First-principles data

the SnGeSeTe(11-20) surface [R3m, No. 160] (film 8.4 angstroms in thickness) was studied in LAK, where its electron affinity equals 3.89 eV.
Within HISS+SOC, a sheet of Ga4Se3S [Pmc21] (1 layer) (remark: doubtful) is found to have an electron affinity of 3.48 eV.
The (010) surface of BaZn2Sb2 [Pnma] (6.7 Å film) was studied in DFT (LDA), where its electron affinity equals 3.37 eV.
Within GAM, the (100) surface of KGeNO [Pca21] (5.7 Å film) is found to have an electron affinity of 1.88 eV.
Within optPBE-vdW, the MgCd2S3(010) surface [Cmc21, No. 36] (film 3.5 angstroms in thickness) is found to have an electron affinity of 3.67 eV.
Within HISS, the In5P2As2Sb(010) surface [Cm, No. 8] (film 4.3 angstroms in thickness) is found to have an electron affinity of 3.32 eV.
Within DFT (r2SCAN), a nanosheet of ZrSnSSe3 [Pm, No. 6] (2 monolayers) (remark: doubtful) is found to have an electron affinity of 5.34 eV.
Within r2SCAN+rVV10, the famatinite-type InGa3N4(100) surface (film 9.3 angstroms in thickness) is found to have an electron affinity of 3.90 eV.
The (001) surface of Ba2Ag2S2Se [C2/m] (17.8 Å film) was studied in DFT (PBEsol), where its electron affinity equals 3.21 eV.
Within r2SCAN+rVV10, the (10-10) surface of AgSnCl3 [R-3] (4.1 Å film) is found to have an electron affinity of 2.92 eV.
The (11-20) surface of KLiRhF6 [P312] (7.8 Å film) was studied in DFT (r2SCAN), where its electron affinity equals 7.12 eV.
the Pb2SnS3(100) surface [Immm, No. 71] (film 4.1 angstroms in thickness) was studied in TASK, where its electron affinity equals 2.30 eV.
Within r2SCAN+rVV10, the HgPb2Br4(110) surface [C2/m, No. 12] (film 12.7 angstroms in thickness) is found to have an electron affinity of 3.90 eV.
Within hybrid DFT (HSE06), the (110) surface of MgHgSe2 [I-42d] (4.2 Å film) is found to have an electron affinity of 3.59 eV.
Within hybrid DFT (HSE06), a nanosheet of GaAlSe3 is found to have an electron affinity of 4.20 eV.
Within HISS+SOC, the KRhSe2(10-10) surface [P-3m1, No. 164] (film 16.5 angstroms in thickness) is found to have an electron affinity of 2.26 eV.
Within DFT (LDA), the Sr2AsI(11-20) surface [R-3m, No. 166] (film 18.2 angstroms in thickness) is found to have an electron affinity of 2.75 eV.
the Cd3S2Se(010) surface [Fdd2, No. 43] (film 18.8 angstroms in thickness) was studied in HSE12, where its electron affinity equals 4.22 eV.
Within HSE12s+SOC, the Sr2LuBiO6(010) surface [P21/c, No. 14] (film 8.9 angstroms in thickness) is found to have an electron affinity of 4.09 eV.
Within HISS, the Ba3AlN3(0001) surface [P63/m, No. 176] (film 11.1 angstroms in thickness) is found to have an electron affinity of 1.66 eV.
Within DFT (PBEsol), the InGa3N2As2(11-20) surface [R3m, No. 160] (film 3.6 angstroms in thickness) is found to have an electron affinity of 3.75 eV.
Within HISS, a nanosheet of SnGeO3 [R-3, No. 148] (2 monolayers) is found to have an electron affinity of 2.32 eV.
A S-for-Te substitution (STe) (next to 3 Sb) in a sheet of ScSbSe2Te (on 1 of 6 sublattice sites) was studied in AM05 (remark: doubtful), where its electron affinity equals 3.89 eV.
Within hybrid DFT (HSE06), the (100) surface of perovskite LuGaO3 [Pnma] (5.5 Å film) is found to have an electron affinity of 2.77 eV.